Σ3(111) grain boundary in Mo with O at interstitial site 3 | PET-MAD (a learned potential) | E_seg per defect -2.17 eV | grain boundary excess volume 0.606 Å
(112̄1) ruthenium grain boundary containing an interstitial oxygen impurity in cavity 3 | r2SCAN meta-GGA | E_seg per defect -0.87 eV | grain-boundary energy γGB 0.355 J m-2 | grain boundary excess volume 0.446 Å | specific grain boundary resistance 0.7608 fΩ m²